Computed values

Crystal  Symmetry  Method  Result
BiIrTe  #146  r²SCAN  average electron effective mass 0.80 mₑ
BaCaH2I2  #99  HSE06  computed smallest direct band-gap energy Eg,dir 3.81 eV